Compound & Symmetry & System & Functional & Result \\
\hline
monoclinic As2Se3 & P21/c & Zn_i & HSE06 & d_min(Zn–Se), q = +2 2.58 Å; d_min(Zn–As), q = 0 2.45 Å \\
wurtzite CdSe & P63mc & Zn on Cd's site & DD-RSH-CAM & d_min(Zn–Se), q = 0 2.50 Å; off-center distance of the Zn dopant, charge state 0 0.01 Å \\